First-principles data

Q: What does r2SCAN+rVV10 give for a C atom (in C9H24HfN3; bonded to 2 H, N and C; one of 3 alike) of the adsorbed product of the step Si-H* + Hf(NEtMe)4 → Si-Hf(NEtMe)3* + HNEtMe on H/Si(100)-(2×1) (1 ML, one H per dimer atom) (areal coverage of 0.85 per square nanometer) (remark: the product may have lower forms)?
A: The shortest C-H bond distance is 1.09 Å, the max. C-H bond distance is 1.10 Å, the d(C–N) is 1.45 Å, the interatomic distance between bonded C atoms is 1.53 Å and the vertical distance above the highest heavy atom of the adsorbate-free surface is 4.8 Å.

Task: estimate the RPBE//r2SCAN+rVV10 result for the removal of one surface atom as NH3(g) on AlN(10-10), with one OH on each top Al and one H on each top N, after adsorbing 8.6 HCl per nm² (lateral cell area of 0.93 nm²) (remark: not checked against measurements; a rebuilt layer, which a real surface needn't reach; an upper bound; the starting surface has a lower form).
Answer: removal energy at the easiest site found, with any ligands taken from the surface 1.39 eV

Q: What does ωB97M-V//ωB97X-D3(BJ) give for the gas-phase ion-pair formation e⁻ + CH2C≡CH → CHCCH⁺ + H⁻ + e⁻ (parent molecule: propargyl radical) (remark: not checked against measurements)?
A: The 0 K thermochemical threshold energy is 12.29 eV.

Q: What does rev-vdW-DF2//r2SCAN+rVV10 give for the reaction O-H* + Hf(NEtMe)4 → O-Hf(NEtMe)3* + HNEtMe (Hf(NEtMe)4 = tetrakis(ethylmethylamido)hafnium) on wurtzite CoO(0001) with 5.7 bridging OH per nm² (a model of cobalt's native oxide) (1.40 nm² cell) (remark: r2SCAN+rVV10 missed its lab check on barriers; this method nearly closes the oxide's gap)?
A: The ΔE<sub>TS</sub> (vs. separated reactants) is -1.66 eV.

Task: estimate the r2SCAN result for a Si interstitial (Si<sub>i</sub>) in Al<sub>7</sub>N<sub>8</sub>Sc [Cm] (ordered phase of the alloy) (remark: the spin is unsure; a lower state may be missing).
Answer: number of unpaired electrons in the +2 charge state 0.0, number of unpaired electrons in the 0 charge state 0.0, number of unpaired electrons in the -1 charge state 1 and number of unpaired electrons in the -2 charge state 0.0

Task: estimate the B2GP-PLYP-D3(BJ)//ωB97X-D3(BJ) result for the gas-phase dissociation In(OiPr)2 → In(OiPr) + OiPr (remark: not checked against measurements).
Answer: bond dissociation energy at 0 K 1.25 eV

Q: What does scalar-relativistic PBE0 give for a free pair of neutral iron and platinum atoms (lowest electronic state found, relative to the separated-atom limit) (remark: not checked against measurements; lacks spin-orbit coupling, which matters here)?
A: The energy relative to the separated atoms at R = 1 Å is 145.0 eV, the energy relative to the separated atoms at R = 1.1 Å is 87.97 eV, the energy relative to the separated atoms at R = 1.2 Å is 53.77 eV, the energy relative to the separated atoms at R = 1.3 Å is 32.92 eV, the energy relative to the separated atoms at R = 1.4 Å is 19.80 eV and the energy relative to the separated atoms at R = 1.5 Å is 11.10 eV.

Task: estimate the LDA result for layered hexagonal (held flat) AlN with Ca on 8.33% of the cation sites and Ti on 8.33% of the cation sites (stress-free, one quasi-random Al40Ca4Ti4N48 cell) (remark: not checked against measurements).
Answer: energy relative to the wurtzite-type (B4) structure 132.1 meV per formula unit

Task: estimate the r2SCAN on r2SCAN+rVV10 geometries result for a freestanding Hf<sub>0.5</sub>Zr<sub>0.5</sub>O<sub>2</sub> membrane with (110) faces and 6 cation layers, derived from the tetragonal P42/nmc polymorph ((hkl) in the 3.6 × 3.6 × 5.2 Å cell setting, Hf/Zr ordered in alternate planes, in-plane ε<sub>xx</sub> = ε<sub>yy</sub> = -3%, no adsorbates) (remark: not checked against measurements).
Answer: relative energy of the identically strained bulk counterpart (unstrained monoclinic P21/c bulk taken as zero) 224.7 meV per cation

Task: estimate the r2SCAN-D4//ωB97X-D3(BJ) result for the gas-phase dissociation MnH(CO) → MnH + CO (remark: not checked against measurements; a ground state's spin is unsure).
Answer: bond dissociation energy at 0 K 1.13 eV

Task: estimate the PBEsol result for diffusion of the Si self-interstitial along the (112)[1-10] symmetric tilt grain boundary in C11b MoSi2 (remark: not checked against measurements).
Answer: migration barrier along [1-10] 1.52 eV, migration barrier along [11-1] 1.14 eV, lowest-direction migration energy relative to bulk 0.72 eV and migration barrier in the easiest direction minus the bulk's, plus the segregation energy -3.92 eV

Q: What does LAK on r2SCAN geometries give for an O atom (bonded to 1 In, 1 Ga and 2 Zn; 3.76 Å from the defect) at interstitial H (charge +1; as a hydroxyl; nearest metals Ga at 2.4 Å, Ga at 2.7 Å, In at 2.7 Å, Zn at 2.8 Å and Ga at 2.9 Å) in a-In–Ga–Zn–O with cation ratio In:Ga:Zn = 2:3:1 (remark: such values missed their lab check; a learned potential made the glass)?
A: The C_Q (e²qQ/h) of ¹⁷O is 2.76 MHz.